Simulation summary

a single Bi adatom on Au(100) / DFT (PBEsol) (remark: the same calculation in r2SCAN+rVV10 missed its lab check on barriers) / hopping diffusion barrier in the easiest direction 0.863 eV